Simulation summary

Formula & Space group & Method & a [Å] & Density ρ [g cm⁻³] & Average nearest-neighbor distance ⟨dNN⟩ [Å] & lab value \\
\hline
C15 LaRh₂ & Fd-3m & r²SCAN & 7.651 & 10.22 & 2.861 & a = 7.646 Å (C15, X-ray diffraction) \\